Calculated properties

Task: estimate the ωB97M-V/SMD//B3LYP-D4 with no outer waters result for the aqueous conversion of [Ba(C4H5O6)(H2O)8]⁺ (tricapped trigonal prismatic, singlet, ligand bound by 1 carboxyl O, protonated at alcohol O ×2 and carboxyl O) to [Ba(C4H5O6)(H2O)6]⁺ (tricapped trigonal prismatic, singlet, ligand bound by 2 alcohol OH and 1 carboxyl O, protonated at carboxyl O and coordinated alcohol O ×2) (balanced by liquid water; ligand, in any protonation state: L-tartrate) (remark: not checked against measurements).
Answer: standard Gibbs free energy change at 25 °C 6.3 kJ mol⁻¹

Q: What does LAK on r²SCAN geometries give for an O atom (neighbours Ga at 1.84 Å (which has 4 O), Ga at 1.87 Å (4 O), Zn at 2.06 Å (2 O); 3.32 Å from the defect) at an O vacancy (charge 0; the missing O was bonded to 2 Ga and 2 Zn; nearest metals Zn at 1.6 Å, Zn at 1.6 Å, Ga at 1.9 Å, Ga at 2.5 Å and Ga at 3.5 Å) in a-GaZnO (Ga:Zn = 2:1) (remark: such values missed their lab check; a learned potential made the glass)?
A: The electric quadrupole coupling constant C_Q of the O-17 nucleus is 5.21 MHz and the asymmetry ηQ of the quadrupole coupling tensor is 0.85.

Q: What does r²SCAN+rVV10 give for a lone Ta ad-atom on Au(111) (remark: this method missed its lab check on metal adatoms; the adatom is metastable, as it's lower once it enters or rearranges the surface)?
A: The ΔE_ads from the free atom (negative = exothermic) is -4.449 eV.

Task: estimate the RPBE//r²SCAN+rVV10 result for O/H-Ge(110) (one H atop every surface Ge, 8.8 O per nm²) (1.36 nm² surface cell) (remark: r2SCAN+rVV10 missed its lab check on level shifts).
Answer: vacuum level shift relative to the unmodified surface, referenced to the electrostatic potential deep in the slab 1.34 eV

Q: What does binary-encounter-Bethe (BEB) theory on G0W0 levels//ωB97X-D3(BJ) give for gaseous GaH(AsH3) (name: (arsine)hydridogallium) (remark: not checked against measurements)?
A: The Maxwellian electron-impact ionization rate coefficient at Te = 2 eV is 8.6e-16 m³/s, the Maxwellian electron-impact ionization rate coefficient at Te = 3 eV is 4.8e-15 m³/s, the Maxwellian electron-impact ionization rate coefficient at Te = 5 eV is 2.3e-14 m³/s and the Maxwellian electron-impact ionization rate coefficient at Te = 10 eV is 9.2e-14 m³/s.

Q: What does r²SCAN+rVV10 give for the band of the wag of H bonded to Ru and Si (2 modes per cell) at the reacting site after the step SiH3(NiPr2) → SiH3* + NiPr2* on uncovered (0001) face of ruthenium (cell area 1.0 nm²) (remark: not checked against measurements; the product may have lower forms)?
A: The integrated IR absorption intensity per cell, polarised along the surface normal is 0.0 km/mol.

Q: What does r2SCAN give for heavily sulfur-doped 3C-SiC (F-43m, doping concentration 3.0×10²¹ cm⁻³, 6.25% Si-site substitution) (ordered doping, neutral 3m-symmetry centers, lattice parameters constrained to undoped r2SCAN values, excluding spin-orbit coupling) (remark: not checked against measurements; another form is close in energy, and other methods may prefer it)?
A: The shift of the lowest VBM sublevel (doped − undoped) is -0.142 eV, the spectral weight of the lowest sublevel of the split valence band edge is 62 %, the energy shift upon doping of the second-lowest component of the split valence band maximum is 0.051 eV, the spectral weight (SW) of the second lowest of the levels split from the top of the valence band is 20 %, the doping-induced shift of the third-lowest level into which the valence band edge splits is 0.832 eV and the spectral weight of the third-lowest VBM-derived level is 9 %.

Task: estimate the r2SCAN result for an In atom (bonded to 5 O; to 6 O without the defect; 3.47 Å from the defect) at interstitial H (charge -1; as H on metal; nearest metals In at 1.8 Å, In at 3.1 Å, In at 3.4 Å, In at 3.5 Å and In at 3.5 Å) in amorphous oxide with a metal composition of In:Ga:Zn = 4:1:1 (remark: not checked against measurements; a learned potential made the glass; usually not the lowest form at this charge; without the cell's charged background, about 0.2 eV higher per unit of positive charge; with the core hole its sign may differ).
Answer: initial-state indium 1s core-electron binding energy minus its mean value in the film without defects 0.13 eV and initial-state In 1s core-level binding energy shift relative to the same atom in the defect-free structure 0.05 eV

Task: estimate the PBE0-D3(BJ)//ωB97X-D3(BJ) result for the reactant complex of the gas-phase reaction Mo(MeCp)(CO)(NO) + Si(CH3)(OSiH3)3 → Mo(Si(OSiH3)3)(MeCp)(CH3)(CO)(NO) (singlet; second reactant: a molecular model of a methyl; surface modeled: a low-k organosilicate) (remark: not checked against measurements).
Answer: H_rel (298 K, separated reactants as zero) -178.8 kJ mol⁻¹

Task: estimate the r²SCAN + T-matrix and Boltzmann transport result for Fe on Ga's site in alpha-Ga2O3 (R-3c) (charge +2, 3 unpaired electrons, no free-carrier scattering, 1e20 defects/cm³, averaged over directions) (remark: this method missed its lab check on dopants that give free carriers; the defect's scattering is probably a little low; leaves out scattering by the defect's spin or reorientation).
Answer: lattice thermal conductivity (T = 300 K, boundary mean free path Λb = 20 nm) 5.48 W m⁻¹ K⁻¹, lattice thermal conductivity (T = 300 K, boundary mean free path Λb = 100 nm) 8.35 W m⁻¹ K⁻¹ and lattice thermal conductivity (T = 300 K, boundary mean free path Λb = 1000 nm) 12.3 W m⁻¹ K⁻¹

Q: What does G0W0@ωB97X-D3(BJ)//ωB97X-D3(BJ) give for gaseous InMe(iPr) (name: isopropyl(methyl)indium) (remark: not checked against measurements)?
A: The binding energy of occupied level 1 counted down from the HOMO, degenerate levels counted once is 6.8 eV, the binding energy of occupied level 2 counted down from the HOMO, degenerate levels counted once is 8.3 eV, the binding energy of occupied level 3 counted down from the HOMO, degenerate levels counted once is 8.9 eV, the binding energy of occupied level 4 counted down from the HOMO, degenerate levels counted once is 11.5 eV, the binding energy of occupied level 5 counted down from the HOMO, degenerate levels counted once is 12.0 eV and the binding energy of occupied level 6 counted down from the HOMO, degenerate levels counted once is 12.1 eV.

Q: What does r2SCAN give for B at a vacancy trap on the Al sublattice of AlTa2C (P63/mmc) (vacancy creation plus B insertion beside 4 Al and 6 Ta, B2H6 dissociating to supply B and give off H2, removed Al at the pure element's chemical potential) (remark: not checked against measurements)?
A: The heat of solution without zero-point correction is 2.71 eV and the ZPE-corrected solution energy is 2.32 eV.